DFT results

| Formula | Space group | System | Functional | Result |
|---|---|---|---|---|
| RuSi (ruthenium monosilicide) | Pm-3m, #221 | one added atom of zinc, having taken the site of one Si, which it pushed off | r²SCAN | magnetic moment on the Zn atom 0 μB; V<sub>rel</sub> 25.0 Å^3; closest Zn-Ru contact 2.61 angstrom; closest Zn-Si contact 2.66 angstrom |
| ZrB2 | P6/mmm | added Zn atom, having taken the site of one B, which it pushed off | r²SCAN | magnetic moment on the Zn atom 0 μB; V<sub>rel</sub> 22.6 Å^3; closest Zn-B contact 2.02 angstrom |
| Zr (zirconium) | P6<sub>3</sub>/mmc, #194 | Zn at a substitutional site (Zn<sub>Zr</sub>) | r²SCAN | magnetic moment on the Zn atom 0 μB; V<sub>rel</sub> -10.5 Å^3; closest Zn-Zr contact 3.11 angstrom |